| Crystal | Symmetry | System | Theory | Remark | Result |
|---|---|---|---|---|---|
| MgCdZnS$_{3}$ | #186 | - | HSE06 | - | lattice constant a 4.000 Å; lattice constant c 19.63 Å; density 3.642 g/cm³; mean distance to the nearest neighbour 2.416 Å; shortest distance between two atoms 2.343 Å |
| scheelite-type calcium molybdate | - | As on the O site (As$_{O}$), substituted fraction x = 1/16 | HSE06 | - | lattice constant a 5.496 Å; lattice constant c 11.85 Å; mean distance from the doped site to its nearest neighbour 2.333 Å; change in volume per atom 12.58 % |
| Ta2VO6 | P42/mnm | Mo substituting for V, 1 in 4 | r2SCAN | not the ground state | lattice constant a 4.813 Å; lattice constant c 9.027 Å; mean distance from the doped site to its 6 nearest neighbours 2.126 Å; change in volume per atom 0.782 % |
| BaPd$_{2}$S$_{4}$ | #11 | Bi on the S site (Bi$_{S}$) (next to 1 S), substituted fraction x = 1/16 | r2SCAN | - | lattice constant a 6.872 Å; lattice constant b 6.894 Å; lattice constant c 7.168 Å; mean distance from the doped site to its nearest neighbour 2.579 Å; change in volume per atom 2.278 % |
| ScIr2Ga4 | R-3m | - | r2SCAN | - | lattice constant a 4.319 Å; lattice constant c 20.82 Å; density 10.49 g/cm³; mean distance to the nearest neighbour 2.558 Å; shortest distance between two atoms 2.517 Å |
| SrCaRhGa | #160 | - | r2SCAN | - | lattice constant a 4.255 Å; lattice constant c 23.53 Å; density 4.056 g/cm³; mean distance to the nearest neighbour 2.819 Å; shortest distance between two atoms 2.457 Å |
| In$_{8}$PAs$_{7}$ | #38 | Hg on the In site (Hg$_{In}$) (site 3 of 5), substituted fraction x = 1/16 | r2SCAN | - | lattice constant a 4.271 Å; lattice constant b 17.23 Å; lattice constant c 12.22 Å; mean distance from the doped site to its 4 nearest neighbours 2.626 Å; change in volume per atom -0.140 % |
| Ag3Te2 | P-421m | - | r2SCAN | - | lattice constant a 7.126 Å; lattice constant c 5.171 Å; density 7.320 g/cm³; mean distance to the nearest neighbour 2.836 Å; shortest distance between two atoms 2.820 Å |